compound, space group, system, functional, remark, result
gas-phase oxidative addition of CH4 to PtCl2(CO) to form PtH(CH3)Cl2(CO), -, -, r2SCAN-D4//ωB97X-D3(BJ), "the same calculation in ωB97M-V missed its lab check on transition metals' reaction enthalpies; a species has a lower, rearranged form", reaction enthalpy at 298 K 37.5 kJ/mol
the reaction SiCl2N(CH3)2* → SiClN(CH3)2* + Cl* on Si-terminated PtSi(011) (axes b < a < c), -, -, r2SCAN+rVV10//rev-vdW-DF2, the same calculation in rev-vdW-DF2 missed its lab check, activation barrier from the adsorbed reactant 0.65 eV
Co, No. 194, "substrate-free layer, 0.74 nm thick, parallel to the (11-20) plane, 6 ML thick", DFT (PBEsol), -, largest atomic magnetic moment 1.86 μB; lowest atomic magnetic moment (negative if opposed to the largest) 1.58 μB; net sum of the atomic magnetic moments (per 12-atom cell) 20.20 μB
"isolated Ru adatom at the A step of stepped Ru(0001), the step having a square microfacet and Ta in every third edge site", -, -, r2SCAN+rVV10, the program warned about an electronic state; the slab's magnetism may be an artefact; the added element's arrangement is assumed, energy at the step's foot relative to the terrace -1.274 eV